Relaxed structures from a DFT study of one impact of a neutral 75 eV Ar atom on Si(100)-(2×1), with one Cl on each dimer atom; incident along the normal, aimed at a point 0.1 Å from the highest atom, on a line that passes 0.10 Å from Cl 1.9 Å above the top and 0.67 Å from Si at the top

They can include metastable forms, forms that only their symmetry keeps from distorting, and reference structures, such as a clean host or a free molecule. Many lattices were held, and may come from another functional. Learned potentials proposed many of the starting structures, and made any amorphous part.

A slab after an impact (16 Cl, 32 H and 144 Si atoms), relaxed in r2SCAN with the first 64 atoms held:
192
Lattice="10.8715 10.8715 0 -10.8715 10.8715 0 0 0 27.6" pbc="T T F"
H 0.805 0.805 2.004
H 1.913 1.913 2.004
H -1.914 3.522 2
H 3.523 3.523 2.004
H -0.804 4.632 2
H 4.63 4.63 2.004
H -4.63 6.241 2.004
H 0.804 6.24 2
H 6.241 6.241 2.004
H -3.523 7.348 2.004
H 1.914 7.35 2
H 7.348 7.348 2.004
H -7.35 8.958 2
H -1.913 8.959 2.004
H 3.522 8.958 2
H 8.959 8.959 2.004
H -6.24 10.068 2
H -0.805 10.066 2.004
H 4.632 10.068 2
H 10.066 10.066 2.004
H -4.632 11.675 2
H 0.805 11.677 2.004
H 6.24 11.675 2
H -3.522 12.786 2
H 1.913 12.784 2.004
H 7.35 12.786 2
H -1.914 14.393 2
H 3.523 14.395 2.004
H -0.804 15.503 2
H 4.63 15.502 2.004
H 0.804 17.111 2
H 1.914 18.221 2
Si 0 0 2.927
Si -2.718 2.718 2.927
Si 2.718 2.718 2.927
Si -5.436 5.436 2.927
Si 0 5.436 2.927
Si 5.436 5.436 2.927
Si -8.154 8.154 2.927
Si -2.718 8.154 2.927
Si 2.718 8.154 2.927
Si 8.154 8.154 2.927
Si -5.436 10.872 2.927
Si 0 10.872 2.927
Si 5.436 10.872 2.927
Si -2.718 13.589 2.927
Si 2.718 13.589 2.927
Si 0 16.307 2.927
Si -1.359 1.359 4.286
Si -4.077 4.077 4.286
Si 1.359 4.077 4.286
Si -6.795 6.795 4.286
Si -1.359 6.795 4.286
Si 4.077 6.795 4.286
Si -9.513 9.513 4.286
Si -4.077 9.513 4.286
Si 1.359 9.513 4.286
Si 6.795 9.513 4.286
Si -6.795 12.231 4.286
Si -1.359 12.231 4.286
Si 4.077 12.231 4.286
Si -4.077 14.948 4.286
Si 1.359 14.948 4.286
Si -1.359 17.666 4.286
Si -2.666 5.429 5.626
Si 5.431 8.163 5.629
Si 8.209 10.822 5.62
Si -8.139 10.861 5.642
Si 2.691 10.886 5.619
Si 5.463 13.545 5.58
Si -0.006 13.61 5.628
Si -2.745 16.314 5.636
Si 2.703 16.331 5.622
Si -0.007 19.007 5.635
Si 0.049 2.663 5.651
Si 2.712 5.424 5.668
Si -5.444 8.158 5.654
Si -0.032 8.219 5.699
Si -2.749 10.882 5.673
Si -5.461 13.616 5.666
Si 4.053 9.534 6.935
Si 4.131 14.982 6.916
Si -1.276 4.038 7.015
Si -4.02 6.824 7.005
Si 1.333 6.793 6.987
Si 6.727 6.772 7.007
Si -6.815 9.503 7.034
Si 6.88 12.203 6.952
Si -4.116 12.259 7.014
Si 1.355 12.253 6.984
Si -1.432 14.903 6.959
Si 1.301 17.622 7.011
Si -1.396 20.294 7.03
Si 4.08 4.097 7.096
Si -1.33 9.68 7.142
Si -9.46 12.196 7.058
Si 6.828 14.896 7.056
Si 5.447 10.912 8.218
Si 2.831 13.584 8.199
Si 2.664 8.211 8.287
Si -2.564 13.387 8.315
Si -0.09 16.245 8.34
Si 2.652 18.997 8.347
Si 0.022 21.629 8.323
Si -5.4 5.428 8.414
Si 0.028 5.408 8.396
Si -2.599 8.115 8.377
Si -5.477 10.882 8.409
Si -2.785 18.927 8.41
Si -2.622 2.651 8.451
Si 5.374 5.529 8.498
Si -8.099 13.56 8.474
Si -0.019 11.23 8.626
Si -3.9 14.937 9.45
Si 1.387 14.816 9.493
Si -4.175 9.318 9.581
Si 6.674 9.522 9.603
Si 4.14 12.246 9.596
Si 3.957 17.558 9.636
Si 1.29 9.538 9.663
Si 9.604 12.072 9.721
Si 1.421 4.082 9.773
Si -1.281 6.751 9.803
Si -1.427 17.55 9.826
Si 1.216 20.213 9.772
Si -4.009 4.042 9.888
Si 3.887 6.995 9.907
Si -6.954 12.019 9.897
Si 0.322 12.973 10.466
Si 3.043 10.584 10.81
Si -5.503 7.957 10.942
Si 8.145 10.722 10.936
Si 2.692 16.11 10.915
Si 0.025 2.635 11.007
Si 4.83 8.95 11.019
Si 0.349 7.867 11.087
Si 5.488 13.432 11.135
Si -2.638 15.968 11.12
Si -8.371 10.663 11.166
Si -0.068 18.856 11.173
Si -2.642 5.439 11.273
Si 2.335 5.713 11.279
Cl -2.582 12.02 11.318
Si -4.843 14.41 11.448
Si -3.206 9.946 11.573
Si -0.958 14.461 11.864
Si -5.938 12.506 11.954
Si 1.692 11.938 12.188
Si 4.452 5.02 12.297
Si -6.92 9.209 12.319
Si 4.101 14.895 12.348
Si 9.253 9.251 12.42
Si 6.771 11.892 12.422
Si 1.405 17.424 12.381
Si 1.148 1.209 12.528
Si -1.244 3.938 12.494
Si -1.167 9.061 12.509
Si -4.1 6.879 12.557
Si -5.122 10.543 12.863
Si -4.139 16.494 12.972
Si 5.808 9.697 13.066
Si 0.919 4.847 13.156
Si -1.624 12.709 13.236
Si 0.583 15.452 13.322
Si -0.062 10.954 13.391
Si 2.35 13.828 13.467
Si 7.462 8.059 13.553
Si 10.168 11.077 13.624
Si 8.575 12.905 13.639
Si -6.647 13.969 13.622
Si 4.956 16.687 13.633
Si 3.178 18.315 13.634
Si 1.947 2.884 14.046
Si -2.798 8.356 14.063
Cl 4.348 9.829 14.526
Si -4.569 14.632 14.516
Cl 0.925 6.292 14.637
Si -3.977 10.39 14.845
Si -3.179 12.668 14.966
Cl -0.374 15.686 15.149
Cl 0.366 10.518 15.369
Cl 2.76 13.382 15.439
Cl -0.211 21.377 15.545
Cl 7.886 8.039 15.586
Cl 8.08 13.385 15.584
Cl 5.357 16.123 15.572
Cl 2.649 18.806 15.562
Cl -2.321 7.197 15.699
Cl 1.384 2.66 16.019
Cl -4.89 15.414 16.425
Cl -5 9.937 16.571
Cl -2.124 12.937 16.724
